We ran PBE+D3 on a free-standing 2D crystal of Sb2SeTe2 (in-plane ε_xx = ε_yy = +1.5%) (remark: doubtful) and found that its ionization potential (IP) is 5.60 eV. When a free-standing 2D crystal of As (arsenic) is calculated with vdW-DF-cx, the ionization potential (IP) is 4.54 eV. We ran PW91 on a free-standing 2D crystal of HfZrO4 (HZO) and found that its ionization potential (IP) is 8.19 eV. When a free-standing 2D crystal of SnS2 (tin disulfide) is calculated with HSEsol, the ionization potential (IP) is 7.44 eV. We ran HSE06@PBE on a free-standing 2D crystal of WTe2 (tungsten ditelluride) (+0.8% in-plane uniaxial strain perpendicular to the shortest lattice vector) (remark: doubtful: the step to a band edge, which was taken from another method's bands, may not hold here) and found that its ionization potential (IP) is 4.85 eV. When a sheet of MoTe2 is calculated with RPBE, the ionization potential (IP) is 4.79 eV. We ran HSE06 on a free-standing 2D crystal of InSbSeTe2 (remark: doubtful) and found that its ionization potential (IP) is 5.83 eV. When a free-standing 2D crystal of CoPS4 is calculated with rSCAN, the ionization potential (IP) is 6.08 eV.